First-principles data

- Cu2Ti3O8 (C2/m): r2SCAN (remark: not the ground state) largest single-site spin moment (m_max) 0.682 Bohr magnetons
- rhombohedral Rb₂MnHgCl₆ (rubidium manganese mercury chloride) (R3̄, #148): HSE12s (remark: not the ground state) largest single-site spin moment (m_max) 4.619 Bohr magnetons
- orthorhombic chromium arsenate (CrAsO₄) (Pnma, #62): DSH largest single-site spin moment (m_max) 2.944 Bohr magnetons
- monoclinic Mg₅VO₆ (magnesium vanadium oxide) (C2/m, #12), (010) slab, film thickness 13.4 Å: HSE06 largest single-site spin moment (m_max) 2.632 Bohr magnetons
- cubic Cr₄AlTe₈ (chromium aluminum telluride) (F4̄3m, #216), (001) slab, film thickness 11.1 Å: HISS largest single-site spin moment (m_max) 3.539 Bohr magnetons
- V2Ti2O7 (P-1), (010) surface, 10.0 Å film: HSEsol largest single-site spin moment (m_max) 1.851 Bohr magnetons
- monoclinic manganese gallate (MnGa₂O₄) (C2/m, #12), (010) slab, film thickness 7.5 Å: HSE06 (remark: not the ground state) largest single-site spin moment (m_max) 4.414 Bohr magnetons
- rhombohedral intermetallic BaCa₂Mg₉ (R3̄m, #166), Ti_Ca, 25% Ti substitution: PBEsol (remark: doubtful) largest single-site spin moment (m_max) 1.896 Bohr magnetons
- trigonal Mg₄Zn₁₁FeSe₈Te₈ (P3m1, #156): TM largest single-site spin moment (m_max) 3.265 Bohr magnetons
- MnSb2O6 (P-31m), (11-20) surface, 5.2 Å film: r2SCAN+rVV10 (remark: doubtful: the cell's symmetry or starting geometry may have kept it from a lower structure) largest single-site spin moment (m_max) 2.524 Bohr magnetons
- monoclinic Hf₂VS₄Se₂ (C2/m, #12): HSEsol largest single-site spin moment (m_max) 1.131 Bohr magnetons
- monoclinic Ge₂OF₄ (Cc, #9), Hᵢ⁰, 28 atoms per supercell: DD-r2SCANH (remark: doubtful: the result may have an error that comes from the set-up or the analysis) largest single-site spin moment (m_max) 0.184 Bohr magnetons
- NaMnSi₂O₆ clinopyroxene: BLYP largest single-site spin moment (m_max) 3.611 Bohr magnetons
- monoclinic MoSn₄S₁₀ (molybdenum tin sulfide) (C2/m, #12): HSE06 largest single-site spin moment (m_max) 1.497 Bohr magnetons
- rhombohedral intermetallic MnFe₂Ni₂ (0001) (R3̄m, #166), film thickness 4.0 Å: HISS largest single-site spin moment (m_max) 4.156 Bohr magnetons
- M-YTaO4 (C2/c), La substituting for Ta, 1 in 8: PBEsol (remark: doubtful: this method may have relaxed the cell to another structure than the given one) largest single-site spin moment (m_max) 0.349 Bohr magnetons